Computed values

According to DFT-r2SCAN, Th7Pb in Fm-3m has a reflectance (λ = 450 nm) of 72 %, a reflectance (λ = 550 nm) of 73 %, a reflectance (λ = 633 nm) of 73 % and a reflectance (λ = 650 nm) of 74 %. According to DFT-r2SCAN, Co2InNNi in P4/mmm, No. 123 has a reflectance (λ = 450 nm) of 38 %, a reflectance (λ = 550 nm) of 43 %, a reflectance (λ = 633 nm) of 44 % and a reflectance (λ = 650 nm) of 45 %. At the DFT-r2SCAN level, Pd7InSe2 in I4/mmm shows a reflectance (λ = 450 nm) of 53 %, a reflectance (λ = 550 nm) of 55 %, a reflectance (λ = 633 nm) of 61 % and a reflectance (λ = 650 nm) of 62 %. At the DFT-r2SCAN level, LiPdPt6 in Fm-3m shows a reflectance (λ = 450 nm) of 70 %, a reflectance (λ = 550 nm) of 77 %, a reflectance (λ = 633 nm) of 78 % and a reflectance (λ = 650 nm) of 78 %. According to DFT-r2SCAN, B6RuSc2 in Pbam, No. 55 has a reflectance (λ = 450 nm) of 49 %, a reflectance (λ = 550 nm) of 47 %, a reflectance (λ = 633 nm) of 50 % and a reflectance (λ = 650 nm) of 50 %. At the DFT-r2SCAN level, CaPSc in I4/mmm, No. 139 shows a reflectance (λ = 450 nm) of 35 %, a reflectance (λ = 550 nm) of 23 %, a reflectance (λ = 633 nm) of 24 % and a reflectance (λ = 650 nm) of 24 %. At the r²SCAN+rVV10 level, BaYPdTe3 in Cmcm shows a reflectance (λ = 450 nm) of 38 %, a reflectance (λ = 550 nm) of 27 %, a reflectance (λ = 633 nm) of 26 % and a reflectance (λ = 650 nm) of 25 %. At the DFT-r2SCAN level, CaLa3Zn2 in P4/mmm, No. 123 shows a reflectance (λ = 450 nm) of 63 %, a reflectance (λ = 550 nm) of 59 %, a reflectance (λ = 633 nm) of 64 % and a reflectance (λ = 650 nm) of 64 %. At the DFT-r2SCAN level, Al2BaCaGa2 in P-3m1, No. 164 shows a reflectance (λ = 450 nm) of 40 %, a reflectance (λ = 550 nm) of 32 %, a reflectance (λ = 633 nm) of 46 % and a reflectance (λ = 650 nm) of 47 %. According to DFT-r2SCAN, CuGaNiSr in R3m, No. 160 has a reflectance (λ = 450 nm) of 48 %, a reflectance (λ = 550 nm) of 50 %, a reflectance (λ = 633 nm) of 54 % and a reflectance (λ = 650 nm) of 56 %. According to r²SCAN+rVV10, Sr2IrCu in R3m has a reflectance (λ = 450 nm) of 45 %, a reflectance (λ = 550 nm) of 40 %, a reflectance (λ = 633 nm) of 43 % and a reflectance (λ = 650 nm) of 43 %. At the DFT-r2SCAN level, VFeIrPt in Pmmm shows a reflectance (λ = 450 nm) of 65 %, a reflectance (λ = 550 nm) of 64 %, a reflectance (λ = 633 nm) of 64 % and a reflectance (λ = 650 nm) of 63 %. According to DFT-r2SCAN, Al3HfZr12 in P4/mmm, No. 123 has a reflectance (λ = 450 nm) of 55 %, a reflectance (λ = 550 nm) of 58 %, a reflectance (λ = 633 nm) of 58 % and a reflectance (λ = 650 nm) of 59 %. At the DFT-r2SCAN level, GaIn3Pt2Sc2 in Cm, No. 8 shows a reflectance (λ = 450 nm) of 51 %, a reflectance (λ = 550 nm) of 51 %, a reflectance (λ = 633 nm) of 54 % and a reflectance (λ = 650 nm) of 55 %. According to DFT-r2SCAN, Mg6RhCu2 in P-3m1 has a reflectance (λ = 450 nm) of 71 %, a reflectance (λ = 550 nm) of 72 %, a reflectance (λ = 633 nm) of 72 % and a reflectance (λ = 650 nm) of 71 %. According to DFT-r2SCAN, Ba3Pd4Cu4 in I-43m has a reflectance (λ = 450 nm) of 48 %, a reflectance (λ = 550 nm) of 51 %, a reflectance (λ = 633 nm) of 58 % and a reflectance (λ = 650 nm) of 58 %. At the DFT-r2SCAN level, ordered Hf0.75Ti0.25As in P3m1, No. 156 shows a reflectance (λ = 450 nm) of 39 %, a reflectance (λ = 550 nm) of 46 %, a reflectance (λ = 633 nm) of 52 % and a reflectance (λ = 650 nm) of 53 %. At the DFT-r2SCAN level, NaIr3B2 in P6/mmm shows a reflectance (λ = 450 nm) of 42 %, a reflectance (λ = 550 nm) of 34 %, a reflectance (λ = 633 nm) of 42 % and a reflectance (λ = 650 nm) of 46 %. At the DFT-r2SCAN level, Mg4Pd2Au3 in C2/m shows a reflectance (λ = 450 nm) of 51 %, a reflectance (λ = 550 nm) of 70 %, a reflectance (λ = 633 nm) of 81 % and a reflectance (λ = 650 nm) of 82 %. According to r²SCAN+rVV10, BiCaLa in I4/mmm, No. 139 has a reflectance (λ = 450 nm) of 41 %, a reflectance (λ = 550 nm) of 37 %, a reflectance (λ = 633 nm) of 36 % and a reflectance (λ = 650 nm) of 36 %. According to DFT-r2SCAN, LaMg2Ni2 in I4/mmm, No. 139 has a reflectance (λ = 450 nm) of 64 %, a reflectance (λ = 550 nm) of 59 %, a reflectance (λ = 633 nm) of 61 % and a reflectance (λ = 650 nm) of 61 %. According to r²SCAN+rVV10, La5GeS4 in I4/m has a reflectance (λ = 450 nm) of 25 %, a reflectance (λ = 550 nm) of 24 %, a reflectance (λ = 633 nm) of 29 % and a reflectance (λ = 650 nm) of 30 %. According to DFT-r2SCAN, CaSiZn11 in C2/m, No. 12 has a reflectance (λ = 450 nm) of 75 %, a reflectance (λ = 550 nm) of 75 %, a reflectance (λ = 633 nm) of 74 % and a reflectance (λ = 650 nm) of 73 %. According to DFT-r2SCAN, Ge2Hf3Pd4Si2 in Immm, No. 71 has a reflectance (λ = 450 nm) of 50 %, a reflectance (λ = 550 nm) of 47 %, a reflectance (λ = 633 nm) of 50 % and a reflectance (λ = 650 nm) of 50 %. At the DFT-r2SCAN level, Ba3CuGa4 in Pmmn, No. 59 shows a reflectance (λ = 450 nm) of 48 %, a reflectance (λ = 550 nm) of 50 %, a reflectance (λ = 633 nm) of 51 % and a reflectance (λ = 650 nm) of 51 %. At the DFT-r2SCAN level, YMgPd4Ga2 in P4/mmm shows a reflectance (λ = 450 nm) of 39 %, a reflectance (λ = 550 nm) of 46 %, a reflectance (λ = 633 nm) of 47 % and a reflectance (λ = 650 nm) of 50 %. At the DFT-r2SCAN level, InIr4Y in F-43m, No. 216 shows a reflectance (λ = 450 nm) of 58 %, a reflectance (λ = 550 nm) of 72 %, a reflectance (λ = 633 nm) of 71 % and a reflectance (λ = 650 nm) of 69 %. At the r²SCAN+rVV10 level, Ca4Rh in Cmce, No. 64 shows a reflectance (λ = 450 nm) of 47 %, a reflectance (λ = 550 nm) of 54 %, a reflectance (λ = 633 nm) of 62 % and a reflectance (λ = 650 nm) of 64 %. According to DFT-r2SCAN, LaNi2Sn4Sr in Amm2, No. 38 has a reflectance (λ = 450 nm) of 44 %, a reflectance (λ = 550 nm) of 44 %, a reflectance (λ = 633 nm) of 46 % and a reflectance (λ = 650 nm) of 46 %. According to DFT-r2SCAN, ZrNbSb in Pnma has a reflectance (λ = 450 nm) of 48 %, a reflectance (λ = 550 nm) of 51 %, a reflectance (λ = 633 nm) of 54 % and a reflectance (λ = 650 nm) of 54 %. According to DFT-r2SCAN, CoP2U in P4/nmm, No. 129 has a reflectance (λ = 450 nm) of 47 %, a reflectance (λ = 550 nm) of 51 %, a reflectance (λ = 633 nm) of 51 % and a reflectance (λ = 650 nm) of 51 %. At the DFT-r2SCAN level, GaMn2N in C2/m, No. 12 shows a reflectance (λ = 450 nm) of 50 %, a reflectance (λ = 550 nm) of 54 %, a reflectance (λ = 633 nm) of 57 % and a reflectance (λ = 650 nm) of 57 %.